Compound & Case & Functional & Remark & Result \\
\hline
aqueous reaction HF + C6H10O3Si2 (SMILES O[Si](O)(O[SiH3])c1ccccc1) → SiH3(OH) + C6H7FO2Si (SMILES O[Si](O)(F)c1ccccc1) & undissociated molecules at 1 mol/L in pure water, no explicit solvent & ωB97M-V/SMD//B3LYP-D4 & checked against only a few measurements; the continuum hydrates HF too weakly & reaction free energy at 25 °C -29.3 kJ/mol; electronic reaction energy -24.1 kJ/mol \\
the aqueous reaction S(O)2(OH)(OOH) + GeH(OH)(GeH3)2 → H2SO4 + GeH(OH)(GeH3)(OGeH3) & undissociated molecules at 1 mol/L in pure water, no explicit solvent & LC-ωPBE-D3(BJ)/SMD//B3LYP-D4 & checked against only a few measurements & reaction free energy at 25 °C -392.0 kJ/mol \\
the aqueous reaction Si(CH3)2(OSiH3)(CH2CH3) + HF → SiF(CH3)2(CH2CH3) + SiH3(OH) & undissociated molecules at 1 mol/L in pure water, no explicit solvent & PBE0-D3(BJ)/SMD//B3LYP-D4 & checked against only a few measurements; the continuum hydrates HF too weakly & reaction free energy at 25 °C -32.9 kJ/mol \\